First-principles data

| Compound | Method | Remark | Formation energy of the defect [eV] |
|---|---|---|---|
| isolated Sn impurity in HfO2 at Δμ(O) = −2 eV | HSE06 hybrid DFT | Fermi level 2 eV below the conduction edge | 0.587 |